Computed values

Crystal  Space group  System  Theory  on-site IFC of As (softest axis) [eV/Å²]  As self-force constant in the principal direction of intermediate stiffness [eV/Å²]  on-site spring constant k_max of arsenic in the direction of greatest stiffness [eV/Å²]
4H-SiC  P63mc  interstitial As, 4H polytype, neutral, 1 unpaired electron  r2SCAN  24.8  26.0  26.1